Calculated properties

alpha-Al$_2$O$_3$, Ta interstitial, charge +2, spin 1/2, about Ci symmetry, nucleus: O with 4 Al at 1.90 to 2.22 Å and 1 Ta at 2.08 Å, 2.08 Å from the atom with the most spin, mean of 2 alike | PBEsol on HSE06 geometries (remark: this charge is never the stable one) | isotropic ¹⁷O HFCC 0.78 MHz | ¹⁷O dipolar hyperfine coupling T (A∥ = a$_{iso}$ + 2T) -5.05 MHz | oxygen-17 quadrupole coupling constant (QCC) -1.67 MHz | ∫(ρ↑ − ρ↓) dV over the atom's Voronoi cell 0.042 electrons
amorphous In-Ga-O with In:Ga = 1:5, In atom (with a share of the trapped electrons; neighbours O at 2.14, 2.17, 2.21 and 2.22 Å; nearest metal Ga at 2.75 Å; 3.59 Å from the defect) at an O vacancy holding one H (charge -1; as H on metal; the missing O was bonded to 1 In and 2 Ga; nearest metals In at 1.9 Å, Ga at 2.0 Å, Ga at 2.8 Å, Ga at 3.5 Å and Ga at 3.6 Å) | DFT-r2SCAN (remark: such values missed their lab check, which had only other elements; a learned potential made the glass; it may ionize in a larger cell; metals trap two of the electrons, and in HSE06 such forms are almost never as stable as charge +1) | C_Q (e²qQ/h) of ¹¹⁵In -299 MHz | electric field gradient asymmetry parameter 0.84
regular Si-O bond near the interface of HfO2/nitrided SiO2 on Si(001), 1.4 Å into the amorphous SiO2 from interface 2, the first interface of SiO2 with HfO2, total charge 0, reaction: among the atoms of Si-O + a free H atom, a step that breaks Hf-O and Hf-O and forms Hf-O, Hf-O, Hf-O and O-H | LC-ωPBE (remark: one path at one site in one model; a more direct path may be much lower; the path may cross electronic states; may include a change elsewhere in the stack; not checked against measurements) | E$_{TS}$ − E$_{IS}$ 1.30 eV
amorphous In-Zn oxide (In:Zn = 5:1), O atom (bonded to 4 In; 2.63 Å from the defect) at an O vacancy holding one H (charge -1; as H on metal; the missing O was bonded to 3 In; nearest metals In at 1.8 Å, In at 2.1 Å, In at 2.4 Å, In at 3.4 Å and In at 3.6 Å) | HSE06 on r2SCAN geometries (remark: such values missed their lab check; a learned potential made the glass; it may ionize in a larger cell; metals trap two of the electrons, and in HSE06 such forms are almost never as stable as charge +1) | ¹⁷O NMR quadrupolar coupling parameter C_Q 2.90 MHz
monoclinic Ga$_2$O$_3$, Ca atom occupying a Ga lattice site next to an O vacancy, on the O site with 3 Ga neighbours at a mean 1.91 Å and the Ga site with 6 O neighbours at a mean 2.00 Å, net spin 0 μB at charge +1 and 1 μB at charge 0 | DD-r2SCAN (remark: one charge is never the lowest (negative U); one vibration describes it poorly; from an extrapolated curve; such barriers missed their lab check, and real ones can be far lower) | classical electron-capture energy barrier from the crossing of the configuration-coordinate curves, initial charge +1 0.19 eV | Marcus barrier for electron capture in charge state +1 0.08 eV
gaseous TaCl5(py), name: pentachloro(pyridine)tantalum | G0W0@ωB97X-D3(BJ)//ωB97X-D3(BJ) (remark: not checked against measurements) | binding energy of occupied level 1 counted down from the HOMO, degenerate levels counted once 10.5 eV | binding energy of occupied level 2 counted down from the HOMO, degenerate levels counted once 10.5 eV | binding energy of occupied level 3 counted down from the HOMO, degenerate levels counted once 11.1 eV | binding energy of occupied level 4 counted down from the HOMO, degenerate levels counted once 11.3 eV | binding energy of occupied level 5 counted down from the HOMO, degenerate levels counted once 11.4 eV | binding energy of occupied level 6 counted down from the HOMO, degenerate levels counted once 11.6 eV
interstitial hydrogen near the interface between GeO$_2$ and Ge(110), 1.3 Å into the amorphous GeO2 from interface 2, bonded to 1 O at charge +1, bonded to 1 O at charge -1 | DFT-HSE06 (remark: one site in one model; its rebonding leaves an atom further out short of a bond; the H stays a proton, with its electrons on the stack's own atoms; its depth differs with its charge; this method missed its lab check) | Hubbard U of the defect level, U_eff, with q = 0 as the middle charge state -0.37 eV
surface reaction SiH$_3$CH$_3$* → CH$_3$* + SiH$_3$* over Si-terminated tetragonal MoSi$_2$(112) pre-covered by 1.8 adsorbed C$_6$H$_6$ per square nanometre, 1.65 nm² cell | rev-vdW-DF2 (remark: this method missed its lab check on clean surfaces' barriers; an adsorbed state may be short-lived) | reverse E$_a$ relative to isolated adsorbed products 2.16 eV
OH-containing amorphous SiO$_2$ (OH/Si molar ratio 1/6, cell composition Si$_{36}$O$_{75}$H$_6$), reaction Si-OH + HBr → Si-Br + H2O of one molecule with one Si-OH bond, at one 1.61 Å bond picked as typical, with the attacked Si bonded to 4 O, and the leaving O to 1 H and 1 Si at an angle of 121° to the bond, with the molecule beside it, before it reacts | r2SCAN+rVV10 (remark: the glass is a bond-switching model) | separation between the Si under attack and the departing O 1.60 Å | r(Si_attacked–Br_molecule) 4.06 Å | distance between the Br of the molecule and the transferred H 1.43 Å | d(O_leaving–H_transferred) 4.80 Å
amorphous In-Ga-O with In:Ga = 1:1, O atom (bonded to 1 In and 2 Ga at 1.85 to 2.14 Å), defect-free, quenched sample 5 | LAK on r2SCAN geometries (remark: such values missed their lab check; a learned potential made the glass) | ¹⁷O NMR quadrupolar coupling parameter C_Q -5.43 MHz
zincblende SiC, Ir atom occupying a Si lattice site, 3C polytype, charge 0, spin 1/2, about Cs symmetry, nucleus: C with 4 Si at 1.88 to 1.89 Å, 4.77 Å from the atom with the most spin, mean of 2 alike, the 3rd highest in isotropic coupling's size of 4 such | DD-PBE0 on HSE06 geometries (remark: probably depends on the cell's size) | ¹³C isotropic hyperfine parameter a$_{iso}$ 12.4 MHz | axial component b of the carbon-13 hyperfine tensor (A∥ = a + 2b) 0.62 MHz | ∫(ρ↑ − ρ↓) dV over the atom's Voronoi cell 0.008 electrons
CH$_2$C(CH)CH$_2$ adsorbate on Al/Cu-terminated η2-CuAl(001) slab (axes b < c < a) | rev-vdW-DF2 | q$_{ads}$ (Bader) -1.85 e | work function change upon adsorption at one adsorbate per 1.23 nm² -0.03 eV | highest harmonic wavenumber of the adsorbate 3049 1/cm
a single Ru adatom on Ir(111) with a quarter monolayer of C | transition-state theory on RPBE (remark: not checked against measurements; the added element's arrangement is assumed; the prefactor is assumed, and may be tenfold off) | adatom hop rate per path along the easy diffusion direction at 25 °C 4.9e-12 s⁻¹ | adatom hop rate per path along the easy diffusion direction at 100 °C 4.3e-07 s⁻¹ | adatom hop rate per path along the easy diffusion direction at 250 °C 0.20 s⁻¹ | adatom hop rate per path along the easy diffusion direction at 400 °C 300 s⁻¹
ZnInGaO4 in R3m, Si on In's site, ordered model, charge +1, no free-carrier scattering, 1e20 defects/cm³ | HSE06 (partly with r2SCAN force constants) + T-matrix and Boltzmann transport (remark: the same calculation in r2SCAN missed its lab check on dopants that give free carriers; the defect's scattering is probably a little low; the real, disordered material conducts heat much less well) | average inverse relaxation time for phonon-defect scattering at 0.5 THz (force-constant change ΔK only) 0.0046 ns⁻¹
amorphous phase of In-Ga-Zn-O with 10:1:1 cation stoichiometry, In atom (neighbours O at 2.08, 2.12, 2.13 and 2.25 Å; H at 1.76 Å; nearest metal In at 3.14 Å; 1.76 Å from the defect) at an O vacancy holding one H (charge +1; as H on metal; the missing O was bonded to 2 In and 1 Ga; nearest metals In at 1.8 Å, In at 2.2 Å, Ga at 2.8 Å, In at 3.2 Å and In at 3.6 Å) | HSE06 on r2SCAN geometries (remark: such values missed their lab check, which had only other elements; a learned potential made the glass) | C_Q (e²qQ/h) of ¹¹⁵In -292 MHz | electric field gradient asymmetry parameter 0.64
CH$_3$OH* → CH$_3$O* + H* on Rh(211) precovered with 2.8 CH$_2$CHCH$_2$/nm², 1.07 nm² cell | harmonic transition-state theory on RPBE//rev-vdW-DF2 (remark: any barrier to entering the layer is left out) | log10 γ (reaction probability per gas-phase collision with the surface, no blocking by the layer, 300 °C) -12.3
amorphous Si3N4 with 4.3 NH2 and 4.3 NH per nm², reaction NH2* + H2S → SH* + NH3 (surface group's replacement), 1.16 nm² cell | RPBE//r2SCAN+rVV10 (remark: not checked against measurements; one patch of a glass that a learned potential made) | E$_{ads}$ before reaction (negative = bound) -0.01 eV | overall reaction energy at the most favourable site found (isolated reactants → isolated products) -0.15 eV
α-cristobalite SiO$_2$(101) surface with 4.9 single silanol groups per nm², band of the symmetric C-H stretch of CH2 bonded to two C (one mode per cell) at the reacting site before the step O-Ru(EtCp)* + N2H4 → O-Ru(NHNH2)* + EtCpH (earlier: Ru(EtCp)(dmpd) binds at O-H and loses dmpd as Hdmpd; dmpd = 2,4-dimethylpentadienyl), 1.6 nm² cell | DFT-PBEsol (remark: such values missed their lab check in r2SCAN+rVV10; another conformer than in r2SCAN+rVV10) | harmonic vibrational wavenumber ν̃ 2920 1/cm
5-layer stack of H-MoTe2 in AbA CaC BcB CaC AbA stacking, sites lettered from the bottom, anions in capitals | r2SCAN+rVV10 (remark: not checked against measurements) | average electrostatic potential at the atoms of layer 2 relative to those of layer 1 (layers numbered from the bottom) 57.3 mV | net electron transfer from layer 1 to the overlying layer 2 -1.64 ×10¹² cm⁻² | average electrostatic potential at the atoms of layer 3 relative to those of layer 2 (layers numbered from the bottom) 51.3 mV | net electron transfer from layer 2 to the overlying layer 3 -1.60 ×10¹² cm⁻² | average electrostatic potential at the atoms of layer 4 relative to those of layer 3 (layers numbered from the bottom) -51.3 mV | net electron transfer from layer 3 to the overlying layer 4 1.60 ×10¹² cm⁻²
o-HfO$_2$ in Pca2$_1$, Si atom occupying a Hf lattice site next to a Ta atom occupying a Hf lattice site, charge -2, spin 1/2, about C1 symmetry, nucleus: Hf with 7 O at 2.05 to 2.30 Å, 3.47 Å from the atom with the most spin | DFT-HSE06 (remark: the electron may be partly the host's own) | ∫(ρ↑ − ρ↓) dV over the atom's Voronoi cell 0.002 electrons | d-orbital spin population in the atom's PAW sphere 0.001 electrons
conversion of adsorbed 1,3-cyclohexadiene into cyclo[CH$_2$CHCHCHCHCH]* and H* on Mo(110) precovered with 1.8 CH$_2$CHCHCH$_2$/nm², 1.12 nm² cell, chd: 1,3-cyclohexadiene | r2SCAN+rVV10//rev-vdW-DF2 (remark: the same calculation in rev-vdW-DF2 missed its lab check on clean surfaces' barriers; the layer has a lower arrangement that the search missed) | forward barrier E$_a$,fwd, referenced to the adsorbed reactant 0.21 eV | ΔE$_{TS}$ relative to the clean surface (gas-phase reference for both) 0.28 eV
parallel-stacked CdCl$_2$ on top of ZrSe$_2$ with AbC CaB stacking, sites lettered from the bottom, anions in capitals, strained to a common lattice | rev-vdW-DF2 (remark: not checked against measurements; sensitive to the choice of valence shells) | relative energy with respect to AbC AbC stacking 66.28 meV per unit cell | interlayer gap Δz between the interfacial atomic planes 3.633 Å
NbC in Fm-3m, Ca migration by the vacancy mechanism, on Nb's site, paired with a vacancy of Nb, rich limits set by the pure elements or spontaneous vacancies, ignoring other compounds | DFT-r2SCAN (remark: this method missed its lab check; diffusion in real samples may be far faster) | E$_a$ for diffusion, equilibrium c$_v$, Nb-rich 8.07 eV | E$_a$ for diffusion, equilibrium c$_v$, C-rich 8.00 eV
Si(100)-(2×1), with one Cl on each dimer atom, etch step (*Si)2(*SiCl)SiCl + Br(g) → Si-Br-Si, with the radical bridging the two atoms whose bond has parted (Br• breaking the Si-Si dimer bond), 1.18 nm² cell | HSE06-D3(BJ)//r2SCAN+rVV10 with a ωB97M-V cluster correction (remark: r2SCAN+rVV10 missed its lab check on barriers; a barrierless path may exist; other bonds change too; semilocal DFT tends to lower or remove radicals' barriers; the path was followed in a higher electronic state; the saddle covers only part of the step; without the halogen atom's spin-orbit coupling) | E$_{TS}$ relative to the separated reactants 0.07 eV
the reaction SiH2SiH2* → 2 SiH2* on Si-terminated Mo3Si(110) precovered with 5.9 O per nm², 1.35 nm² cell | rev-vdW-DF2 (remark: this method missed its lab check on clean surfaces' barriers; the saddle has no imaginary mode on a rigid slab; the layer rearranges into a higher form than its reference, and a lower one may exist) | ΔE$_{TS}$ relative to the clean surface (gas-phase reference for both) 0.01 eV
Ca_W in free-standing monolayer 2H-WS$_2$ | r2SCAN+rVV10 (remark: a lower bound, as the guest's own compounds aren't counted; not checked against measurements) | formation energy of the neutral defect under W-rich conditions, with μ_Ca referenced to fcc Ca 2.61 eV | formation energy of the neutral defect under S-rich conditions, with μ_Ca referenced to fcc Ca 0.06 eV
gaseous Mo(vtms)(CO)5, name: pentacarbonyl(vinyltrimethylsilane)molybdenum | B2GP-PLYP-D3(BJ)//ωB97X-D3(BJ) (remark: not checked against measurements) | ionization energy without geometry relaxation 8.04 eV | adiabatic ionisation energy 7.82 eV | adiabatic electron affinity (AEA) with the anion as a loose complex of fragments 0.81 eV | negative-ion vertical detachment energy (ion made up of loosely held fragments) 2.06 eV
zinc blende Al0.67Sc0.33N with Ca on 4.17% of the cation sites and Ti on 4.17% of the cation sites, stress-free, one quasi-random Al28Sc16Ti2Ca2N48 cell | DFT-r2SCAN (remark: not checked against measurements) | energy difference from the wurtzite phase, E − E$_{wurtzite}$ 118.8 meV per formula unit
wurtzite ZnO in P63mc, Ag on Zn's site next to F on O's site, charge 0, atom: O with 3 Zn at 1.91 to 1.93 Å and 1 Ag at 2.23 Å, 2.2 Å from the defect | HSE06 ΔSCF on r2SCAN geometries (remark: such values missed their lab check) | change in oxygen 1s binding energy from its perfect-crystal value -0.62 eV
perovskite BaTiO$_3$ with 1 K at Ba sites and 1 Nb at Ti sites among 8 formula units, one quasi-random cell, stress-free, space group Cm, pseudocubic axes a ≤ b ≤ c, single domain at 0 K and fixed strain | r2SCAN+rVV10 with PBEsol's Born charges and ε∞ (remark: this method missed its lab check; the cell is polar, so this may be a frozen ferroelectric's response) | average static permittivity ⟨ε$_s$⟩ 60.5 | total (electronic + ionic) dielectric constant along a 65.7 | b-axis static dielectric constant 65.7 | total (ionic + electronic) dielectric constant in the c direction 50.2
WSi$_2$ in I4/mmm, $\mathrm{Cd_{i}}$ diffusion | RPBE on r2SCAN geometries (remark: not checked against measurements; may not be converged with the cell's size; a lower, disordered structure isn't counted) | solution energy at the highest saddle point, relative to bulk Cd 9.14 eV
the reaction Hf(cyclo[CCHCHCHCH])(NH)* → Hf(NH)* + cyclo[CCHCHCHCH]* on Hf/N-terminated HfN(100) | optB88-vdW//rev-vdW-DF2 (remark: the same calculation in rev-vdW-DF2 missed its lab check; a much lower path may exist; DFT didn't follow the whole path; the saddle is mainly another motion than the bond's breaking) | forward barrier E$_a$,fwd, referenced to the adsorbed reactant 2.13 eV